monolayer Sb2Te3 on Pt(110) was studied in r²SCAN+rVV10 (remark: the sheet didn't stay whole), where its unrelaxed work of separation equals 3.12 J/m², its spacing equals 1.84 Å, its work function of the contact equals 5.32 eV and its change of vacuum level on adding the sheet equals -0.794 eV.
a β-(Al$_{x}$Ga$_{1-x}$)$_{2}$O$_{3}$ (x = 0.25)/β-(Al$_{x}$Ga$_{1-x}$)$_{2}$O$_{3}$ (x = 0.75) heterostructure on a (001) β-Al$_{1.5}$Ga$_{0.5}$O$_{3}$ substrate was studied in a dielectric-dependent hybrid+SOC, where its electron barrier from the first layer into the second equals 1.05 eV, its calculated first layer's gap equals 5.74 eV and its calculated second layer's gap equals 7.04 eV.
the titanium molybdenum boride TiMoB$_{4}$ (space group No. 191) was studied in r²SCAN, where its bulk modulus equals 289 GPa.
V2NiBe2Si (space group Cmcm) was studied in r²SCAN, where its shear modulus equals 143 GPa and its Young's modulus equals 335 GPa.
the scandium cadmium nitride Sc$_{6}$Cd$_{2}$N (space group No. 225) was studied in r²SCAN, where its calculated band gap equals 0.00 eV.
Within r²SCAN, the (10-10) surface of Hf2BSb (space group P63/mmc) (remark: perhaps lowered by a distortion) is found to have a surface energy of 1.53 J/m2.
Within r²SCAN+rVV10, a Nd$_{2}$O$_{2}$Te(103)/InP(110) junction is found to have a work of separation of 0.713 J/m², a shortest distance across of 2.21 Å and an interface dipole of -0.857 eV.
Within r²SCAN+rVV10, a NiTe$_{2}$(0001)/cubic ZnS(111)A junction (remark: this method failed a lab check: work of separation) is found to have a work of separation of 0.474 J/m².
a NaF(100)/triclinic HfZrO$_{4}$(001) [baddeleyite (001)] junction, lattice match 2 was studied in r²SCAN+rVV10, where its work of separation equals 0.768 J/m², its shortest distance across equals 2.03 Å and its interface dipole equals -2.05 eV.
a W$_{2}$C(010)/Li$_{3}$Sb(111) junction was studied in r²SCAN+rVV10 (remark: this method failed a lab check: work of separation), where its work of separation equals 2.13 J/m².
an IrO$_{2}$(100)/BeTe(110) junction was studied in r²SCAN+rVV10, where its shortest distance across equals 1.47 Å and its interface dipole equals 1.71 eV.
the zirconium nitride Zr$_{2}$N (space group No. 164) was studied in r²SCAN (remark: the magnetic order is undecided), where its net magnetic moment equals 0.18 μB/atom.